Computed values

compound; case; method; remark; result
the aqueous cleavage of the Sn-O bond of Sn(OH)3-OZn(OH)(H2O)2 (a cluster model of an oxide of In, Ga, Zn or Sn, such as IGZO or ITO) by H3PO4; 3 further explicit waters, etchant at 1 mol/L, a path on which the metal first binds the new group; PBE0-D3(BJ)/SMD//B3LYP-D4; "this method missed its lab check; the metal has fewer neighbors than in many solids, so may react far more easily than its film; the metal may hold too few waters; ωB97M-V's barriers on metals are below measured ones; forms with a further bridge, which can be much lower, were left out"; "Gibbs energy barrier at 25 °C (largest rise from the reactants or any minimum reached first, even off the path) 52.6 kJ/mol; log10 of the Eyring rate per bond in s⁻¹ (25 °C, 1 mol/L of etchant) 3.6"
aqueous oxidation of the Si-H bond of Si(OSiH3)3-H (a cluster model of silicon's native oxide) by H2O2 with H3O⁺; 3 further explicit waters, etchant at 1 mol/L, its parts already together, a second alternative to the lowest path found, multistep oxidation; PBE0-D3(BJ)/SMD//B3LYP-D4; this method missed its lab check; Gibbs energy barrier at 25 °C (largest rise from the reactants or any minimum reached first) 120.4 kJ/mol
aqueous cleavage of the Si-H bond of SiH(SiH3)2-H (a cluster model of silicon) by HO2⁻ (keeping its O-O bond); plus 3 explicit H2O, etchant conc. 1 M, proceeding associatively; LC-ωPBE-D3(BJ)/SMD//B3LYP-D4; this method missed its lab check; "Gibbs energy barrier at 25 °C (largest rise from the reactants or any minimum reached first) 78.5 kJ/mol; log10 of the Eyring rate per bond in s⁻¹ (25 °C, 1 mol/L of etchant) -1.0"
acid hydrolysis of the Ge–Si bond in the SiGe cluster model Ge(SiH₃)(OH)₂-SiH₃ by aqueous H₃O⁺; 3 additional explicit water molecules, 1 M etchant, direct pathway without adduct formation; r²SCAN-D4/SMD//B3LYP-D4; "this method missed its lab check; probably too high, as the hydronium must stay beside the bond; ωB97M-V's barriers for Ge and SiGe are far above those from measured etch rates"; "Gibbs energy barrier at 25 °C (largest rise from the reactants or any minimum reached first) 182.5 kJ/mol; log10 of the Eyring rate per bond in s⁻¹ (25 °C, 1 mol/L of etchant) -19.2"
the aqueous cleavage of the Si-Si bond of SiH2-SiH2 in the ring SiH2(SiH2)4 (a cluster model of amorphous silicon) by F⁻; 3 further explicit waters, etchant at 1 mol/L, associative path; ωB97M-V/SMD//B3LYP-D4; this method missed its lab check; "Gibbs energy barrier at 25 °C (largest rise from the reactants or any minimum reached first) 80.6 kJ/mol; log10 of the Eyring rate per bond in s⁻¹ (25 °C, 1 mol/L of etchant) -1.3; log10 of the second-order Eyring rate constant per bond in L mol⁻¹ s⁻¹ (25 °C, dilute limit) -1.3"
F⁻ attack on a Ge(SiH₃)(OH)₂-SiH₃ cluster representing SiGe with Ge–Si bond rupture in aqueous medium; 6 additional explicit water molecules, 1 M etchant, direct pathway without adduct formation; ωB97M-V/SMD//B3LYP-D4; "this method missed its lab check; ωB97M-V's barriers for Ge and SiGe are far above those from measured etch rates"; "Gibbs energy barrier at 25 °C (largest rise from the reactants or any minimum reached first) 119.8 kJ/mol; log10 of the Eyring rate per bond in s⁻¹ (25 °C, 1 mol/L of etchant) -8.2; log10 of the second-order Eyring rate constant per bond in L mol⁻¹ s⁻¹ (25 °C, dilute limit) -8.2"
aqueous cleavage of the Si-O bond of Si(OSiH3)(OH)2-OSiH3 (a cluster model of SiO2) by water (helped by NH4⁺); plus 3 explicit H2O, etchant conc. 1 M, proceeding associatively; LC-ωPBE-D3(BJ)/SMD//B3LYP-D4; this method missed its lab check; "Gibbs energy barrier at 25 °C (largest rise from the reactants or any minimum reached first) 91.3 kJ/mol; log10 of the Eyring rate per bond in s⁻¹ (25 °C, 1 mol/L of etchant) -3.2"
aqueous-phase germanium–silicon bond oxidation of Ge(SiH₃)(OH)₂-SiH₃ (a model cluster for SiGe) with H₂O₂ as the oxidizing agent and H₃O⁺ present; stepwise oxidation mechanism, with 3 additional explicit waters, etchant as a preformed complex at 1 M; PBE0-D3(BJ)/SMD//B3LYP-D4; "this method missed its lab check; ωB97M-V's barriers for Ge and SiGe are far above those from measured etch rates"; "Gibbs energy barrier at 25 °C (largest rise from the reactants or any minimum reached first) 86.9 kJ/mol; log10 of the Eyring rate per bond in s⁻¹ (25 °C, 1 mol/L of preassociated etchant) -2.4"
ethylenediamine-promoted aqueous Si-Si hydrolysis in Si(SiH₃)F₂-SiH₃ (Si cluster model); plus 3 explicit H2O, etchant conc. 1 M, proceeding associatively; LC-ωPBE-D3(BJ)/SMD//B3LYP-D4; this method missed its lab check; "Gibbs energy barrier at 25 °C (largest rise from the reactants or any minimum reached first) 49.2 kJ/mol; log10 of the Eyring rate per bond in s⁻¹ (25 °C, 1 mol/L of etchant) 4.2"
Si–O bond cleavage in Si(OH)₃-OAs(OH)₂ (a cluster model of As-doped oxide) by aqueous HF; plus 3 explicit H2O, etchant conc. 1 M, proceeding associatively; ωB97M-V/C-PCM//B3LYP-D4; this method missed its lab check; "Gibbs energy barrier at 25 °C (largest rise from the reactants or any minimum reached first) 49.0 kJ/mol; log10 of the Eyring rate per bond in s⁻¹ (25 °C, 1 mol/L of etchant) 4.2"
cleavage of the Si-N bond in Si(OH)₃-N(SiH₃)₂ (Si3N4 cluster model) by aqueous HF in the presence of acetic acid; microsolvated by 3 additional H2O, c(preassociated etchant) = 1 mol/L, competing associative path, not the lowest path found; ωB97M-V/SMD//B3LYP-D4; "this method missed its lab check; ωB97M-V's Si-N barriers are far below those from measured etch rates"; Gibbs energy barrier at 25 °C (largest rise from the reactants or any minimum reached first) 64.0 kJ/mol
aqueous Si(OH)₃-H + H2O reaction (Si-H cleavage); associative mechanism, in pure water, 3 extra water molecules treated explicitly; PBE0-D3(BJ)/SMD//B3LYP-D4; this method missed its lab check; "Gibbs energy barrier at 25 °C (largest rise from the reactants or any minimum reached first) 94.7 kJ/mol; log10 of the Eyring rate per bond in s⁻¹ (25 °C, in pure water) -3.8"
aqueous Si-Sn scission with HF as the etching species (SiF₃-SnH₃ cluster for SiGeSn); 3 added explicit waters, c(etchant) = 1 mol/L, associative path instead of the lowest path located; DLPNO-CCSD(T)/CBS//B3LYP-D4 plus ωB97M-V/SMD solvation; this method missed its lab check; Gibbs energy barrier at 25 °C (largest rise from the reactants or any minimum reached first) 66.8 kJ/mol
Si-O bond breaking by HF₂⁻(aq) in SiO₂ modeled as a Si(OSiH₃)F₂-OSiH₃ cluster; plus 3 explicit H2O, etchant conc. 1 M, proceeding associatively; DLPNO-CCSD(T)/CBS//B3LYP-D4 plus ωB97M-V/SMD solvation; this method missed its lab check; "Gibbs energy barrier at 25 °C (largest rise from the reactants or any minimum reached first) 38.3 kJ/mol; log10 of the Eyring rate per bond in s⁻¹ (25 °C, 1 mol/L of etchant) 6.1"
aqueous cleavage of the Si-As bond of Si(OH)3-AsH2 (a cluster model of arsenic-doped silicon) by HF; plus 3 explicit H2O, etchant conc. 1 M, proceeding associatively; ωB97M-V/C-PCM//B3LYP-D4; this method missed its lab check; "Gibbs energy barrier at 25 °C (largest rise from the reactants or any minimum reached first) 64.3 kJ/mol; log10 of the Eyring rate per bond in s⁻¹ (25 °C, 1 mol/L of etchant) 1.5"
the aqueous cleavage of the Si-H bond of SiH(SiH3)2-H (a cluster model of silicon) by HF2⁻; 4 further explicit waters, etchant at 1 mol/L, associative path; r²SCAN-D4/SMD//B3LYP-D4; this method missed its lab check; "Gibbs energy barrier at 25 °C (largest rise from the reactants or any minimum reached first) 72.0 kJ/mol; log10 of the Eyring rate per bond in s⁻¹ (25 °C, 1 mol/L of etchant) 0.2"
aqueous reaction between the HF₂⁻ anion and Si(OH)₃-CH₂SiH₃ (a cluster analogue of SiC or SiCO) that breaks the Si–C linkage; plus 4 explicit H2O, etchant conc. 1 M, proceeding associatively; PBE0-D3(BJ)/SMD//B3LYP-D4; this method missed its lab check; "Gibbs energy barrier at 25 °C (largest rise from the reactants or any minimum reached first) 135.2 kJ/mol; log10 of the Eyring rate per bond in s⁻¹ (25 °C, 1 mol/L of etchant) -10.9"
aqueous cleavage of the B-O bond of [B(OH)3-OSiH3]⁻ (a cluster model of borosilicate glass) by HF with H3O⁺; 3 further explicit waters, etchant at 1 mol/L, its parts already together, dissociative path; r²SCAN-D4/SMD//B3LYP-D4; this method missed its lab check; "Gibbs energy barrier at 25 °C (largest rise from the reactants or any minimum reached first) 28.3 kJ/mol; log10 of the Eyring rate per bond in s⁻¹ (25 °C, 1 mol/L of preassociated etchant) 7.8"
the aqueous cleavage of the Nb-N bond of NbO(OH)2-NHNbO(OH)2 (a cluster model of the oxidised surface of a nitride of Nb) by HCl; 3 further explicit waters, etchant at 1 mol/L, its parts already together, a path on which the metal first binds the new group; ωB97M-V/SMD//B3LYP-D4; "this method missed its lab check; rough, as its top isn't a saddle; the metal has fewer neighbors than in many solids, so may react far more easily than its film; the metal may hold too few waters; ωB97M-V's barriers on metals are below measured ones; forms with a further bridge, which can be much lower, were left out"; "Gibbs energy barrier at 25 °C (largest rise from the reactants or any minimum reached first) 31.7 kJ/mol; log10 of the Eyring rate per bond in s⁻¹ (25 °C, 1 mol/L of preassociated etchant) 7.2"
aqueous cleavage of the Si-O bond of SiF2-O in the ring SiF2O(SiH2O)3 (a cluster model of SiO2) by HF; 3 added explicit waters, c(etchant) = 1 mol/L, associative path instead of the lowest path located; LC-ωPBE-D3(BJ)/SMD//B3LYP-D4; this method missed its lab check; Gibbs energy barrier at 25 °C (largest rise from the reactants or any minimum reached first) 47.7 kJ/mol
aqueous cleavage of the Ge-O bond of GeH2(GeH3)-OH (a cluster model of germanium) by HF2⁻; 3 added explicit waters, c(etchant) = 1 mol/L, associative path instead of the lowest path located; ωB97M-V/SMD//B3LYP-D4; "this method missed its lab check; rough, as a constrained structure stands in for a saddle"; Gibbs energy barrier at 25 °C (largest rise from the reactants or any minimum reached first) 59.5 kJ/mol
aqueous cleavage of the Si-O bond of Si(OH)2(O⁻)-OSiH3 (a cluster model of SiO2 in an alkali) by water; associative mechanism, in pure water, 3 extra water molecules treated explicitly; ωB97M-V/C-PCM//B3LYP-D4; this method missed its lab check; "Gibbs energy barrier at 25 °C (largest rise from the reactants or any minimum reached first) 49.4 kJ/mol; log10 of the Eyring rate per bond in s⁻¹ (25 °C, in pure water) 4.1"
oxidative reaction of the HO₂⁻ ion with the Ge–Ge linkage of Ge(GeH₃)₂(OH)–GeH₃ (a molecular model of germanium) in aqueous medium; +3 explicit H₂O, c(etchant) = 1 mol/L, stepwise oxidation, alternative to the most favorable path found; ωB97M-V/C-PCM//B3LYP-D4; "this method missed its lab check; rough, as a constrained structure stands in for a saddle; ωB97M-V's barriers for Ge and SiGe are far above those from measured etch rates"; Gibbs energy barrier at 25 °C (largest rise from the reactants or any minimum reached first) 72.5 kJ/mol
cleavage of the Ge–Ge bond in Ge(GeH₃)₂F-GeH₃ (Ge cluster model) by HF in aqueous solution; 3 additional explicit water molecules, 1 M etchant, direct pathway without adduct formation; r²SCAN-D4/SMD//B3LYP-D4; "this method missed its lab check; ωB97M-V's barriers for Ge and SiGe are far above those from measured etch rates"; "Gibbs energy barrier at 25 °C (largest rise from the reactants or any minimum reached first) 140.1 kJ/mol; log10 of the Eyring rate per bond in s⁻¹ (25 °C, 1 mol/L of etchant) -11.8"
the aqueous cleavage of the Ge-H bond of GeH(GeH3)2-H (a cluster model of germanium) by HF2⁻; 4 further explicit waters, etchant at 1 mol/L, direct path with no adduct; ωB97M-V/SMD//B3LYP-D4; "this method missed its lab check; ωB97M-V's barriers for Ge and SiGe are far above those from measured etch rates"; "Gibbs energy barrier at 25 °C (largest rise from the reactants or any minimum reached first) 133.0 kJ/mol; log10 of the Eyring rate per bond in s⁻¹ (25 °C, 1 mol/L of etchant) -10.5; log10 of the second-order Eyring rate constant per bond in L mol⁻¹ s⁻¹ (25 °C, dilute limit) -10.5"
Si-O bond scission in Si(CH₃)(OH)₂-OSiH₃ (low-k SiCOH cluster model) by aqueous HF₂⁻ in the presence of NH₄⁺; associative mechanism, 3 additional explicit waters, preformed etchant complex at 1 mol/L; ωB97M-V/C-PCM//B3LYP-D4; this method missed its lab check; "Gibbs energy barrier at 25 °C (largest rise from the reactants or any minimum reached first) 79.8 kJ/mol; log10 of the Eyring rate per bond in s⁻¹ (25 °C, 1 mol/L of preassociated etchant) -1.2"
aqueous cleavage of the Si-O bond of Si(OH)3-OH by NH2OH (by its O); 3 added explicit waters, c(etchant) = 1 mol/L, associative path instead of the lowest path located; PBE0-D3(BJ)/SMD//B3LYP-D4; "this method missed its lab check; a structure keeps a stray imaginary mode"; Gibbs energy barrier at 25 °C (largest rise from the reactants or any minimum reached first) 73.4 kJ/mol
Si–N bond rupture upon H₃PO₄ attack on the silicon nitride model compound Si(OH)₃-NHSiH₃ in aqueous media; plus 3 explicit H2O, etchant conc. 1 M, proceeding associatively; r²SCAN-D4/SMD//B3LYP-D4; "this method missed its lab check; ωB97M-V's Si-N barriers are far below those from measured etch rates"; "Gibbs energy barrier at 25 °C (largest rise from the reactants or any minimum reached first) 34.1 kJ/mol; log10 of the Eyring rate per bond in s⁻¹ (25 °C, 1 mol/L of etchant) 6.8"
the aqueous oxidation of the Ge-H bond of GeH(GeH3)(OH)-H (a cluster model of germanium) by HO2⁻; 3 further explicit waters, etchant at 1 mol/L, an alternative to the lowest path found, one-step oxidation; ωB97M-V/SMD//B3LYP-D4; "this method missed its lab check; probably too high, as this functional overestimates saddles with a long O-O bond; ωB97M-V's barriers for Ge and SiGe are far above those from measured etch rates"; Gibbs energy barrier at 25 °C (largest rise from the reactants or any minimum reached first) 136.0 kJ/mol
H₃PO₄-assisted hydrolysis of the Si–N bond in the silicon nitride cluster model SiF₃-N(SiH₃)₂ in aqueous solution; 3 added explicit waters, c(etchant) = 1 mol/L, associative path instead of the lowest path located; LC-ωPBE-D3(BJ)/SMD//B3LYP-D4; "this method missed its lab check; ωB97M-V's Si-N barriers are far below those from measured etch rates"; Gibbs energy barrier at 25 °C (largest rise from the reactants or any minimum reached first) 48.8 kJ/mol
Si-Ge bond breaking by OH⁻(aq) in SiGe modeled as a SiH₂(OH)-GeH₃ cluster; plus 3 explicit H2O, etchant conc. 1 M, proceeding associatively; r²SCAN-D4/SMD//B3LYP-D4; "this method missed its lab check; ωB97M-V's barriers for Ge and SiGe are far above those from measured etch rates"; "Gibbs energy barrier at 25 °C (largest rise from the reactants or any minimum reached first) 57.3 kJ/mol; log10 of the Eyring rate per bond in s⁻¹ (25 °C, 1 mol/L of etchant) 2.8"
the aqueous cleavage of the Si-N bond of SiF3-N(SiH3)2 (a cluster model of silicon nitride) by HF2⁻; 3 further explicit waters, etchant at 1 mol/L, an alternative to the lowest path found, associative path; PBE0-D3(BJ)/SMD//B3LYP-D4; "this method missed its lab check; rough, as a constrained structure stands in for a saddle; ωB97M-V's Si-N barriers are far below those from measured etch rates"; Gibbs energy barrier at 25 °C (largest rise from the reactants or any minimum reached first) 41.7 kJ/mol